Computed values

With PBE+D3(BJ), we obtain for MoReS₂Te₂ (P3m1, trigonal) (-0.8% uniaxial strain along [0001]) a theoretical band gap Eg of 0.00 eV.
Calculations on β-tridymite silicon(IV) oxide (+2.4% biaxial strain in the (0001) plane) with PET-OMat-S+D3(BJ) (machine-learned potential) yield a ΔE vs. the undeformed cell of 16.80 meV atom⁻¹ and an average in-plane stress (tensile positive) of 6.419 GPa.